With hybrid DFT (HSE06), we obtain for the (Ga_Ge–N_O) defect complex in rutile germanium dioxide (most favourable atomic arrangement for each defect charge) (remark: depends on the cell's size; not checked against measurements) a relaxation volume (charge +4, Fermi level at the valence band top) of 18.4 Å³, a relaxation volume (charge +4, Fermi level at the conduction band bottom) of 52.2 Å³, a slope of the formation energy with tensile biaxial strain in the (001) plane (charge +4, Fermi level at the valence band top) of -425 meV/%, a slope of the formation energy with tensile strain under uniaxial stress along [100] (charge +4, Fermi level at the valence band top, minimum over orientations) of -180 meV/% and a slope of the formation energy with tensile strain under uniaxial stress along [100] (charge +4, Fermi level at the valence band top, maximum over orientations) of -53 meV/%.
Calculations on an O atom (neighbours Ga at 1.84 Å (which has 4 O), Zn at 1.91 Å (3 O), Zn at 1.92 Å (4 O); 3.41 Å from the defect) at an O vacancy (charge +2; the missing O was bonded to 1 Ga and 3 Zn; nearest metals Zn at 2.3 Å, Zn at 2.8 Å, Zn at 3.3 Å, Zn at 3.3 Å and Zn at 3.6 Å) in a-Ga-Zn-O (cation ratio Ga:Zn = 1:2) with LAK ΔSCF on r2SCAN geometries (remark: not checked against measurements; a learned potential made the glass; includes a lasting rearrangement of the glass; without the cell's charged background, about 0.2 eV higher per unit of positive charge) yield a core-level O 1s binding-energy shift (relative to its element's mean in the defect-free film) of 0.27 eV.
Calculations on gaseous LaPhCl2 (name: dichloro(phenyl)lanthanum) with binary-encounter-Bethe (BEB) theory on G0W0 levels//ωB97X-D3(BJ) (remark: not checked against measurements) yield an electron-impact ionization rate coefficient (Maxwellian electrons, kT = 2 eV) of 9.5e-16 m³/s, an electron-impact ionization rate coefficient (Maxwellian electrons, kT = 3 eV) of 7.2e-15 m³/s, an electron-impact ionization rate coefficient (Maxwellian electrons, kT = 5 eV) of 4.3e-14 m³/s and an electron-impact ionization rate coefficient (Maxwellian electrons, kT = 10 eV) of 2e-13 m³/s.
Calculations on a V_O–F pair near the SiO2/Al0.25Ga0.75N heterointerface on the polar faces (1.0 Å into amorphous SiO2 from interface 1 (metal-polar Al0.25Ga0.75N(0001)/SiO2)) with HISS (remark: one site in one model; shallow levels aren't counted) yield a stable charge with the Fermi level at the VBM of Al0.25Ga0.75N of 1 e and a stable charge with the Fermi level at the CBM of Al0.25Ga0.75N of -1 e.
Calculations on Co diffusion along the coincidence interface of Cu(111) with two sheets of 2H-MoS2 (matched at 19:12 surface cells, rotated by 6.6°, MoS2 strained by -0.2% and -0.2%) with rev-vdW-DF2 (remark: the same calculation in r2SCAN missed its lab check; an idealized interface) yield an energy of the substitutional Co above the most stable state of Co there of 0.03 eV, an energy of the pair of substitutional Co and a vacancy on Cu sites above the most stable state of Co there of 0.51 eV and an energy of the Co interstitial or interstitialcy above the most stable state of Co there of 0.00 eV.
Calculations on an O atom (bonded to 2 In and 1 Ga; 3.29 Å from the defect) at an O vacancy with one H 2.1 Å away (charge -1; as H on metal; the missing O was bonded to 2 In and 1 Ga; the metals nearest to the vacant site are Ga at 1.6 Å, In at 2.0 Å, In at 2.2 Å, In at 3.7 Å and Ga at 3.7 Å) in a-In-Ga-O (cation ratio In:Ga = 1:1) with DFT (r2SCAN) (remark: not checked against measurements; a learned potential made the glass; it may ionize in a larger cell; metals trap two of the electrons, and in HSE06 such forms are almost never as stable as charge +1; without the cell's charged background, about 0.2 eV higher per unit of positive charge; with the core hole its sign may differ) yield an initial-state O 1s binding-energy shift (relative to its element's mean in the defect-free film) of -0.61 eV and an initial-state O 1s binding-energy shift (relative to the same atom without the defect) of -0.33 eV.
With r2SCAN-D4/SMD//B3LYP-D4, we obtain for the aqueous reaction H2O + Si(OH)3(SiH2F) → SiH3F + Si(OH)4 (undissociated molecules at 1 mol/L in pure water, no explicit solvent) (remark: checked against only a few measurements) a Gibbs energy of reaction at 25 °C of -132.2 kJ/mol.
With ωB97M-V/SMD//B3LYP-D4, we obtain for Si-O bond breaking by H3PO4(aq) in SiO2 modeled as a SiF3-OSi(OH)3 cluster (1 M etchant, 4 more waters treated explicitly, associative channel) (remark: this method missed its lab check; the change with temperature is unreliable; the vibrations don't confirm a saddle) a Gibbs energy barrier at 80 °C (largest rise from the reactants or any minimum reached first) of 54.3 kJ/mol, a log10 of the Eyring rate per bond in s⁻¹ (80 °C, 1 mol/L of etchant) of 4.8, a Gibbs energy barrier at 160 °C (largest rise from the reactants or any minimum reached first) of 73.9 kJ/mol and a log10 of the Eyring rate per bond in s⁻¹ (160 °C, 1 mol/L of etchant) of 4.0.
With CCSD(T)//ωB97X-D3(BJ), we obtain for the gas-phase dissociation Si(SiMe3)F3 → SiF3 + SiMe3 (remark: not checked against measurements) a bond dissociation energy at 0 K of 3.76 eV.
With rev-vdW-DF2, we obtain for gaseous Ir(cod)(C5H5) (from the crystal, s.g. P21/c, 4 f.u./primitive cell, hypothetical packing copied from the Co compound) a lowest harmonic wavenumber of 18 cm-1.
With hybrid DFT (HSE06), we obtain for Fe_Ga in alpha-gallium oxide (defect charge +2, spin magnetic moment 3 μ_B) an on-site force constant of Fe (softest direction) of 29.9 eV/Å², an on-site force constant of Fe (intermediate direction) of 32.0 eV/Å² and an on-site force constant of Fe (stiffest direction) of 32.0 eV/Å².
Calculations on an O vacancy with 2 N in place of 2 O beside it near the interface of amorphous Al2O3 on ZnO(11-20) (0.5 angstroms inside the Al2O3 (amorphous) from interface 1) with DFT (r2SCAN) (remark: one site in one model; a lower structure may be missing; not checked against measurements) yield a passivation reaction energy (negative if exothermic) exchanging atoms with N2 molecules and O2 molecules (Fermi level at mid-gap of ZnO) of 8.55 eV.
Calculations on the reaction Ir(PF3)* → Ir* + PF3* on Si-terminated IrSi(011) (axes b < a < c) precovered with 10.2 P per nm² (1.57 nm² of surface per periodic cell) with harmonic transition-state theory on r2SCAN+rVV10//rev-vdW-DF2 (remark: the same calculation in rev-vdW-DF2 missed its lab check on clean surfaces' barriers; the surface itself rearranges; the layer rearranges into a higher form than its reference, and a lower one may exist; an adsorbed state may be short-lived) yield a log10 of the backward rate constant in s⁻¹ (300 °C, per site at unit coverages) of 9.5.
Calculations on Te-substituted GaSb (F-43m, 3.12% Te occupancy on the Sb site, 5.5×10²⁰ cm⁻³) (periodic impurity array (q = 0), undoped r2SCAN+rVV10 latt. params., w/o SOC) with TASK on r2SCAN geometries (remark: the same calculation in HSE06 missed its lab check) yield a theoretical change in the band gap (undoped host with as many electrons in jellium) of -0.003 eV.
With DD-PBE0 on HSE06 geometries, we obtain for the (Li_Mg–Vac_Mg) defect complex in magnesium oxide (Fm-3m) (charge -1, S = 1, approximately C2v symmetry) a net spin on all the Li atoms of -0.01 electrons, a net spin on all the Mg atoms of -0.01 electrons and a net spin on all the O atoms of 2.01 electrons.
Calculations on migration of the Ir interstitial in niobium nitride (P-6m2) with RPBE on r2SCAN geometries (remark: not checked against measurements) yield a migration barrier (within the (001) plane) of 1.79 eV, a upper bound on the migration barrier (in all three dimensions) of 2.67 eV and a solution energy at the highest saddle (against bulk Ir) of 12.46 eV.
Calculations on a free-standing (100) film of 6 cation layers cut from polar orthorhombic (Pca21) Hf0.5Zr0.5O2 (polar axis c, Hf and Zr in alternate planes, 1×2 cell, bare, doped with 2 Ga for Hf and 1 O vacancy per 51 Å² cell, dopants in the outermost cation layer at the face with the lower vacuum level before doping) with one-shot HSE06 on r2SCAN+rVV10 orbitals and geometries (remark: not checked against measurements; the doped film is only metastable) yield a solution energy (taking up β-Ga2O3 and giving off monoclinic HfO2) of -0.246 eV per Ga.
With DD-PBE0, we obtain for fluorine substituting for oxygen in amorphous indium gallium zinc oxide (In:Ga:Zn = 1:4:1) (O site with bonds to Ga (1.81, 1.91 Å) and In (2.12 Å) before defect formation, ε_F at the CBM, μ = ½E(F2) and ½E(O2)) (remark: a learned potential made the glass; not checked against measurements; one site in one model) a formation energy (charge +1) of -0.59 eV.
Calculations on diffusion of the interstitial N along the Σ7 (321)[-111] symmetric tilt grain boundary in CsCl-type NiAl with RPBE (remark: not checked against measurements) yield a segregation energy from the same defect in bulk NiAl (negative if bound) of -1.02 eV.
With PBEsol on HSE06 geometries, we obtain for the (N_O–Y_Zr) defect complex in zircon-type ZrSiO4 (charge 0, spin 1, about Cs symmetry, nucleus: Si with 3 O at 1.58 to 1.60 Å and 1 N at 1.78 Å, 1.78 Å from the atom with the most spin) (remark: the isotropic part lacks core polarization) an isotropic ²⁹Si hyperfine coupling a of 23.8 MHz and an axial ²⁹Si hyperfine coupling b (A∥ = a + 2b) of -0.34 MHz.
With r2SCAN on HSE06 geometries, we obtain for Al on Ti's site next to interstitial H in anatase TiO2 (I41/amd) (charge +1, spin 1/2, about Cs symmetry, nucleus: H with 1 O at 0.98 Å, part of the defect, 3.83 Å from the atom with the most spin) (remark: a lower, rearranged state exists) an isotropic ¹H hyperfine coupling a of -0.55 MHz, an axial ¹H hyperfine coupling b (A∥ = a + 2b) of 1.14 MHz and a net spin on the atom (in its Voronoi cell) of 0.000 electrons.
Calculations on an O atom (bonded to 2 In and 1 Zn; 3.40 Å from the defect) at interstitial H (charge -1; as H on metal; nearest metals Zn at 1.6 Å, In at 2.4 Å, Ga at 2.9 Å, In at 3.0 Å and In at 3.0 Å) in amorphous multicomponent oxide with In, Ga and Zn cations in a mole ratio of 4:1:1 with DFT (r2SCAN) (remark: not checked against measurements; a learned potential made the glass; usually not the lowest form at this charge; without the cell's charged background, about 0.2 eV higher per unit of positive charge; with the core hole its sign may differ) yield an initial-state O 1s binding-energy shift (relative to its element's mean in the defect-free film) of -0.51 eV and an initial-state O 1s binding-energy shift (relative to the same atom without the defect) of 0.09 eV.
With hybrid DFT (HSE06), we obtain for C_i in AlGaSb2 (P-4m2) (ordered compound, μ_i set to the pure elements) (remark: a lower state may be missing; not checked against measurements) a formation energy with Fermi level in mid gap of 4.33 eV, a most stable charge with Fermi level in mid gap of 0.00 e, a formation energy with Fermi level at valence band top (charge +1) of 4.21 eV, a formation energy with Fermi level at valence band top (charge 0) of 4.33 eV, a formation energy with Fermi level at valence band top (charge -1) of 5.15 eV and a formation energy with Fermi level at valence band top (charge -2) of 6.10 eV.
With r2SCAN+rVV10, we obtain for the etch step Br2(g) → Br (on 1 O) + Br (on 1 Zr) (Br2 breaking its Br-Br bond) on bare (-111) surface of monoclinic ZrO2 (computational cell spanning 1.33 nm² in the surface plane) a change in the cell's outward dipole (with the products adsorbed, from the surface before the step) of -0.39 e Å.
Calculations on the reaction HfHCp(NH)Cl* → HfH(NH)Cl* + (Cp)* on Hf/N-terminated HfN(100) with harmonic transition-state theory on rev-vdW-DF2 (remark: this method missed its lab check on barriers; a much lower path may exist) yield a log10 of the forward rate constant in s⁻¹ (200 °C) of -3.2, a log10 of the forward rate constant in s⁻¹ (300 °C) of -0.3, a log10 of the forward rate constant in s⁻¹ (400 °C) of 1.7 and a log10 of the backward rate constant in s⁻¹ (300 °C, per site at unit coverages) of 2.4.
Calculations on the (Li_Al–Si_Al) defect complex in 2H-aluminum nitride (charge 0, spin 1/2, about C1 symmetry, nucleus: Al with 4 N at 1.87 to 1.91 Å, 1.89 Å from the atom with the most spin, the lower in isotropic coupling's size of 2 such) with r2SCAN on HSE06 geometries (remark: the isotropic part lacks core polarization) yield an isotropic ²⁷Al hyperfine coupling a of -25.4 MHz and an axial ²⁷Al hyperfine coupling b (A∥ = a + 2b) of 0.67 MHz.
Calculations on the (Be_Ga–Vac_Ga) defect complex in wurtzite gallium nitride (charge -1, spin 3/2, about C1 symmetry, nucleus: Ga with 4 N at 1.92 to 1.95 Å, 5.23 Å from the atom with the most spin) with r2SCAN on HSE06 geometries yield a quadrupole coupling eQVzz/h of ⁶⁹Ga of 9.37 MHz and a net spin on the atom (in its Voronoi cell) of -0.007 electrons.
With optB86b-vdW on r2SCAN geometries, we obtain for Nb_Ti in titanium nitride (Fm-3m) (element-rich limits at μ_i = μ_i(pure element) or where a vacancy formation energy reaches zero, other compounds neglected) (remark: not checked against measurements) a solution energy (Ti-rich, Nb from bulk Nb) of 0.61 eV and a solution energy (N-rich, Nb from bulk Nb) of -1.91 eV.
With HSE06 on r2SCAN+rVV10 geometries, we obtain for Pbca Hf0.5Zr0.5O2 doped with 3.12% Mg on the cation sublattice, with 1.56% charge-compensating plus 1.56% uncompensated vacancies on the O sublattice (σ = 0, single SQS configuration, Zr16Hf15MgO62) (remark: not checked against measurements) a highest filled level relative to the polar Pca21 phase's (aligned at the anions) of 0.05 eV and a lowest empty level relative to the polar Pca21 phase's (aligned at the anions) of 0.05 eV.
Calculations on InAlP2 (P-4m2) with Be on 6.25% of the In sites (6.8×10²⁰ cm⁻³) (ordered alloy, periodic array of neutral dopants, at the undoped r2SCAN lattice, no spin-orbit coupling) with DFT (r2SCAN) (remark: not checked against measurements) yield a shift of the valence band edge on doping (aligned at the host's cores) of 0.046 eV, a spectral weight kept by the valence band edge of 98 %, a share of the valence band edge on Be of 0.5 %, a shift of the conduction band edge on doping (aligned at the host's cores) of 0.064 eV, a spectral weight kept by the conduction band edge of 99 % and a share of the conduction band edge on Be of 0.9 %.
With HSE06-D3//r2SCAN+rVV10, we obtain for Si(OEt)4 adsorbed on hydroxylated rutile SnO2(110), with 4.7 terminal OH and 4.7 bridging OH per nm² (molecular adsorption, coverage 0.78 nm⁻²) (remark: not checked against measurements; depends on the slab's thickness) an adsorption energy (negative if bound) of -0.98 eV.
Calculations on the surface reaction SiH4* → SiH3* + H* over Ir(211) in the presence of 1.6 adsorbed acac groups per nm² (1.82 nm² cell, acac: acetylacetonate) with harmonic transition-state theory on optB88-vdW//rev-vdW-DF2 (remark: the same calculation in rev-vdW-DF2 missed its lab check on clean surfaces' barriers; a bond is so stretched that an adsorbate may be little more than its pieces; the layer rearranges into a higher form than its reference, and a lower one may exist; an adsorbed state may be short-lived; the layer has a lower arrangement that the search missed; counts from the reactant's rearranged layer; the search may have missed a lower arrangement of the layer; the saddle is mainly another motion than the bond's breaking; further bonds break past the saddle) yield a log10 of the backward rate constant in s⁻¹ (300 °C, per site at unit coverages) of -13.0.